DFT results

Q: What does EAM (force field) give for the (110) surface of Fe5Co3PtNi in P4mm, #99 (film thickness 3.8 Å)?
A: The surface energy σ is 1.9 J m⁻².

Q: What does DFT (LDA) give for the (010) surface of Ga4AlAs5 in Cm (6.0 Å film) (remark: doubtful: it includes the strain energy of another functional's geometry)?
A: The surface energy σ is 0.9 J m⁻².

Q: What does PET-MAD-S 1.6 (machine-learned potential) give for the (10-10) surface of Y3ZnGa2 in P-3m1, #164 (film thickness 12.9 Å)?
A: The surface energy σ is 1.2 J m⁻².

Task: estimate the DFT (LDA) result for the (101) surface of U2BiN2 in I4/mmm, #139 (film thickness 3.7 Å) (remark: doubtful: it includes the strain energy of another functional's geometry).
Answer: surface energy σ 1.5 J m⁻²

Task: estimate the DFT (PBEsol) result for the (110) surface of thortveitite-type calcium pyroarsenate (film thickness 16.6 Å) (remark: doubtful: the cells may differ in a second way, such as a distortion that only some of them made, so their differences needn't come from the stated change).
Answer: surface energy σ 0.5 J m⁻²

Task: estimate the DFT (r2SCAN) result for the (001) surface of Ti5Nb2 in C2/c, #15 (film thickness 8.0 Å).
Answer: surface energy σ 2.2 J m⁻²

Q: What does hybrid DFT (HSE06) give for the (100) surface of Nb2WMo6 in C2/m, #12 (film thickness 18.2 Å) (remark: doubtful: it includes the strain energy of another functional's geometry)?
A: The surface energy σ is 3.4 J m⁻².

Task: estimate the r2SCAN+D4 result for the (110) surface of ZnSiSb2 in I-42d (8.5 Å film).
Answer: surface energy σ 0.7 J m⁻²